Simulation summary

crystal; space group; case; method; result
KTaAs2; I-42d; +0.8% biaxial strain in the (001) plane; optB88-vdW; calculated direct band gap 0.711 eV
Hg₂Cd₃SeTe₄; I-4m2, no. 119; -; r2SCAN; electron band mass 0.04 m_e
Na₈Se₃S; Pm-3m, no. 221; -; LC-ωPBE; calculated band gap E_g 7.8 eV
Nb₃Ti₂N₅; P-6m2, no. 187; -; r2SCAN; magnetic moment per atom 0.2 Bohr magnetons per atom